Computed values

Hf2MnAl3 (R-3m)
functional: r²SCAN
highest magnetic moment on any atom: 3.25 Bohr magnetons
saturation magnetization: 0.00 T
abs(P(EF)): 0.00 %
FM stabilisation energy against the most favourable competing order: -8 meV per magnetic atom

trivanadium tetrasulfide (V₃S₄) (C2/m, no. 12), (0 0 1) face
functional: the study of adsorption in HSE06+D4 (starting from r2SCAN's structures)
adsorption energy ΔE_N calculated with HSE06+D4: -0.94 eV

Al1 Ir1 (P2₁3, no. 198)
functional: r²SCAN
net magnetic moment μ: 0.00 μB per atom

GaClF2 (P21/c)
functional: r2SCAN+rVV10
average volume per atom: 17.0 Å^3/atom